DFT results

compound & case & method & remark & result \\
\hline
(CH3)2NNH2* dissociation to CH3N(CH2)NH2* + H* on O/Ru(0001) with 9.8 O atoms/nm² & cell cross-section 1.02 nm^2 & rev-vdW-DF2 & this method missed its lab check on clean surfaces' barriers & activation barrier from the adsorbed reactant 1.12 eV; energy of the transition state less that on the clean surface, both relative to the gas 0.37 eV \\
N2O* dissociation into N2* + O* on the Ir(111) surface at an acac coverage of 3.1 nm⁻² & 1.61 nm² cell, acac: acetylacetonate & r²SCAN+rVV10//rev-vdW-DF2 & the same calculation in rev-vdW-DF2 missed its lab check on clean surfaces' barriers; an adsorbed state may be short-lived; the layer has a lower arrangement that the search missed; the search may have missed a lower arrangement of the layer & activation barrier from the adsorbed reactant 0.04 eV \\
dissociation of adsorbed N$_2$H$_4$ into 2 adsorbed NH$_2$ on Mo(321) at a F precoverage of 10.8 nm⁻² & 1.11 nm² cell & r²SCAN+rVV10//rev-vdW-DF2 & the same calculation in rev-vdW-DF2 missed its lab check on clean surfaces' barriers; the layer rearranges into a higher form than its reference, and a lower one may exist & activation barrier from the adsorbed reactant 0.91 eV \\
the reaction Ni(CH2CHCH2)(Cp)* → Ni(cyclo[CCHCHCHCH])(CH2CHCH2)* + H* on Al/Ni-terminated NiAl(110) precovered with 5.3 CH3 per nm² & 0.94 nm² cell & optB88-vdW//rev-vdW-DF2 & the same calculation in rev-vdW-DF2 missed its lab check on clean surfaces' barriers & activation barrier from the adsorbed reactant 1.08 eV; energy of the transition state relative to the gas-phase reactant 0.22 eV; energy of the transition state less that on the clean surface, both relative to the gas 0.02 eV \\